First-principles data

With B2GP-PLYP-D3(BJ)//ωB97X-D3(BJ), we obtain for bond scission in a free GaCl₂(NC₄H₈) molecule to form GaCl₂ and NC₄H₈ (ligand: pyrrolidino) (remark: not checked against measurements) a bond dissociation energy at 0 K of 3.20 eV. Calculations on a vacancy of O at the head-to-tail 90° domain wall on (101) in tetragonal PbTiO3 (defect at (0.5, 0, 0.5) in the nonpolar prototype cell, charge +2, areal density on the wall of 1 per 89 Å²) with r2SCAN+rVV10 (remark: not checked against measurements; the periodic cell distorts the wall's potential step; uncorrected for its images' field, which can attract the wall; a lower bound) yield a highest overall climb for the wall to pass the defect (easier direction) of 0.280 eV and a highest overall climb for the wall to pass the defect (harder direction) of 0.388 eV. Calculations on O diffusing interstitially in cubic rhodium aluminide (RhAl) (Pm-3m) with r2SCAN+rVV10 + harmonic transition-state theory on rescaled r2SCAN geometries and vibrations (remark: not checked against measurements; most of the impurity would be trapped at vacancies, so a measured diffusivity would be lower) yield a log10 of the diffusivity in m²/s (100 °C) of -11.2, a log10 of the diffusivity in m²/s (400 °C) of -9.1, a log10 of the diffusivity in m²/s (800 °C) of -8.2, an activation energy of diffusion (Arrhenius slope at 400 °C) of 0.34 eV and a log10 of the diffusion prefactor D0 in m²/s (400 °C) of -6.6. Calculations on the C_Si substitutional defect at the Σ11 (113) symmetric [1-10]-tilt grain boundary in fluorite CoSi₂ (1 solute atom per 0.94 nm²) with DFT-PBEsol (remark: not checked against measurements) yield a segregation energy from a substitutional site in bulk CoSi2 (negative if bound) (most stable site) of -1.26 eV. With r2SCAN on HSE06 geometries, we obtain for Va_Si–S_Si in elemental silicon (Si) (charge -1, spin 1/2, about Cs symmetry, nucleus: Si with 4 Si at 2.36 to 2.37 Å, 4.06 Å from the atom with the most spin, mean of 2 alike) (remark: sensitive to the k-mesh) a net spin on the atom (in its Voronoi cell) of 0.018 electrons. With RPBE, we obtain for the point defect Fe_Mo in tetragonal moly disilicide (MoSi₂) (I4/mmm) (remark: not checked against measurements) a formation energy relative to that of Fe's most stable site (extreme Mo-rich limit, where a native defect costs no energy) of 2.88 eV, a formation energy relative to that of Fe's most stable site (extreme Si-rich limit, where a native defect costs no energy) of 0.00 eV and a formation energy relative to that of Fe's most stable site (chemical potentials midway between their two extremes) of 0.00 eV. With transition-state theory on PBEsol, we obtain for a single Ru adatom at a square-microfaceted A step of Ru(0001) whose edge has Bi in every third site (remark: the same calculation in r2SCAN+rVV10 missed its lab check on barriers; the adatom is metastable, as it's lower once it enters or rearranges the surface; functionals disagree on its spin; the added element's arrangement is assumed; the prefactor is assumed, and may be tenfold off) a rate per path of descending the step by exchange (25 °C) of 450000 s⁻¹, a rate per path of descending the step by exchange (100 °C) of 1.1e+07 s⁻¹, a rate per path of descending the step by exchange (250 °C) of 3.9e+08 s⁻¹ and a rate per path of descending the step by exchange (400 °C) of 2.9e+09 s⁻¹. With PBEsol ΔSCF on r2SCAN geometries, we obtain for the point defect N_O in cubic scandium(III) oxide (Ia-3) (charge -1, atom: O with 4 Sc at 2.06 to 2.17 Å, 2.8 Å from the defect) (remark: such values missed their lab check) a core-level O 1s binding-energy shift (relative to the perfect crystal) of -0.32 eV. Calculations on the point defect Pᵢ in zinc blende Ge₀.₅Si₀.₅ (ordered cell, defect charge +1, defect density 1e20 cm⁻³, scattering by free carriers not included) with PBEsol (partly with r2SCAN force constants) + T-matrix and Boltzmann transport (remark: the same calculation in r2SCAN missed its lab check on dopants that give free carriers; from a small supercell, whose images affect the defect strongly; the real, disordered material conducts heat much less well; the force constants are rough) yield a reduction of the lattice thermal conductivity at 300 K of 55 % and an added thermal resistivity at 300 K of 11 m K/kW. Calculations on a BaTiO₃-based perovskite alloy with 1 Al on the Ti sublattice and 1 F on the O sublattice per 8 formula units (lowest-energy config. found, stress = 0, SG Cm, pseudocubic a ≤ b ≤ c) with DFT (LDA) (remark: not checked against measurements; includes local shifts around the defects) yield a mean polar displacement of Ti along a of 0.009 Å, a mean polar displacement of Ti along b of 0.009 Å and a mean polar displacement of Ti along c of 0.128 Å. Calculations on N₂H₄ on Mo(110) with 10.7 preadsorbed F atoms per nm² (1.12 nm² of surface per periodic cell) with RPBE//rev-vdW-DF2 (remark: the same calculation in rev-vdW-DF2 missed its lab check on clean surfaces; the layer has a lower arrangement that the search missed) yield an adsorption energy (negative if bound) of -1.35 eV and a change in adsorption energy from the clean surface (positive if weaker) of -0.44 eV. With DFT-r2SCAN, we obtain for an In atom (bonded to 5 O; 3.25 Å from the defect) at interstitial H (charge -1; as H on metal; nearest metals Zn at 1.6 Å, In at 2.0 Å, Zn at 2.3 Å, Zn at 2.8 Å and In at 3.3 Å) in amorphous In-Zn oxide (In:Zn = 1:2) (remark: not checked against measurements; a learned potential made the glass; usually not the lowest form at this charge; without the cell's charged background, about 0.2 eV higher per unit of positive charge; with the core hole its sign may differ) an initial-state In 1s binding-energy shift (relative to its element's mean in the defect-free film) of -0.08 eV and an initial-state In 1s binding-energy shift (relative to the same atom without the defect) of 0.12 eV. Calculations on CH₃CCH₃(a) → CH₃CCH₂(a) + H(a) on the Si-terminated (112) face of the tetragonal polymorph of WSi₂ with optB88-vdW//rev-vdW-DF2 (remark: the same calculation in rev-vdW-DF2 missed its lab check) yield an activation barrier from the adsorbed reactant of 0.82 eV. Calculations on an O atom (bonded to 1 In, 2 Ga and 1 Zn; 2.70 Å from the defect) at interstitial H (charge +1; as a hydroxyl; nearest metals Zn at 2.3 Å, Ga at 2.4 Å, Zn at 2.8 Å, Zn at 2.9 Å and Zn at 3.1 Å) in amorphous InGaZnO₄ with a low mass density of 5.53 g cm⁻³ with DFT-r2SCAN (remark: such values missed their lab check; a learned potential made the glass) yield a quadrupole coupling C_Q of ¹⁷O of -3.93 MHz and a field-gradient asymmetry η of 0.38. With DFT-HSE06, we obtain for a Si vacancy near the interface of SiO2 on Si(001) under 1.5% biaxial compression (2.1 Å into the Si from interface 1, at a site bonded to 4 Si) (remark: one site in one model; this method missed its lab check) a vertical level above valence band of Si (charge -1 to -2) of 1.22 eV, a relaxation energy after the vertical transition (charge -1 to -2) of 0.28 eV, a vertical level above valence band of Si (charge -2 to -1) of 0.64 eV, a relaxation energy after the vertical transition (charge -2 to -1) of 0.31 eV and a mass-weighted displacement ΔQ between the charge states (-1/-2) of 2.7 amu^½ Å. With DFT-r2SCAN, we obtain for C on Si's site next to a vacancy of Si in α-quartz SiO2 (P3221) (charge 0, C1 symmetry, local vibrational mode: the 3rd highest of 5, in a phonon gap) (remark: may depend on the cell's size and k-points) a share of the mode's kinetic energy (on the defect's C) of 0.22, a share of the mode's kinetic energy (on an O 1.49 Å from the defect's O) of 0.16, a share of the mode's kinetic energy (on an O 1.41 Å from the defect's O) of 0.11, a share of the mode's kinetic energy (on an O 1.39 Å from the defect's C) of 0.06, a share of the mode's kinetic energy (on an O 1.36 Å from the defect's C) of 0.06 and a share of the mode's kinetic energy (on an O 1.38 Å from the defect's C) of 0.06.